Computed values

When a S antisite on the Si site in olivine-type calcium thiosilicate (defect formation energy minimized over growth conditions) is calculated with r2SCAN with HSE06 band edges, the formation energy (charge +2, Fermi level at VBM) is 0.28 eV, the formation energy (charge +1, Fermi level at VBM) is 1.11 eV, the formation energy (charge 0, Fermi level at VBM) is 2.32 eV, the formation energy (charge -1, Fermi level at VBM) is 4.56 eV, the formation energy (charge -2, Fermi level at VBM) is 6.98 eV and the formation energy (charge -3, Fermi level at VBM) is 10.68 eV.

When a Se vacancy defect in SrLaAsSe (R3m, rhombohedral) (defect formation energy minimized over growth conditions) is calculated with r2SCAN+rVV10 with HSE06 band edges (remark: further charges may be stable), the formation energy (charge +2, Fermi level at VBM) is -1.68 eV and the formation energy (charge +1, Fermi level at VBM) is -0.99 eV.

When Zr on Cu's site in Cu2ZrTe3 (C2/m) (site 4i at 0.05 0 0.15, in the growth that favours it most) is calculated with r2SCAN+rVV10 with HSE06 band edges (remark: further charges may be stable), the formation energy (charge +3, Fermi level at VBM) is 2.62 eV, the formation energy (charge +2, Fermi level at VBM) is 2.24 eV and the formation energy (charge +1, Fermi level at VBM) is 2.04 eV.

We ran r2SCAN with HSE06 band edges on a C-on-P substitution in IrSbP (P2_1/c, monoclinic) (defect formation energy minimized over growth conditions) (remark: further charges may be stable) and found that its formation energy (charge 0, Fermi level at VBM) is 3.38 eV and its formation energy (charge -1, Fermi level at VBM) is 3.39 eV.

When F on O's site in RbZr2(PO4)3 (R-3c) (site 36f at 0.05 0.21 0.2, in the growth that favours it most) is calculated with r2SCAN with HSE06 band edges, the formation energy (charge +1, Fermi level at VBM) is -2.64 eV, the formation energy (charge 0, Fermi level at VBM) is 2.18 eV and the formation energy (charge -1, Fermi level at VBM) is 5.90 eV.

When Mg on Si's site in orthorhombic MgSiN2 (Pna21) (in the growth that favours it most) is calculated with r2SCAN with HSE06 band edges, the formation energy (charge -1, Fermi level at VBM) is 5.34 eV and the formation energy (charge -2, Fermi level at VBM) is 7.45 eV.

When a N-on-O substitution in α-molybdenum trioxide (Pnma, orthorhombic) (Wyckoff 4c, x = 0.23, y = 0.25, z = 0.03, at equilibrium with the competing phases the host would decompose into) is calculated with r2SCAN+rVV10 with HSE06 band edges (remark: further charges may be stable), the formation energy (charge +3, Fermi level at VBM) is -0.55 eV, the formation energy (charge +2, Fermi level at VBM) is 0.95 eV, the formation energy (charge +1, Fermi level at VBM) is 2.53 eV and the formation energy (charge -1, Fermi level at VBM) is 6.65 eV.

We ran r2SCAN with HSE06 band edges on a Li-on-Zn substitution in defect chalcopyrite zinc gallium selenide (defect formation energy minimized over growth conditions) (remark: further charges may be stable) and found that its formation energy (charge 0, Fermi level at VBM) is 0.89 eV and its formation energy (charge -1, Fermi level at VBM) is 1.31 eV.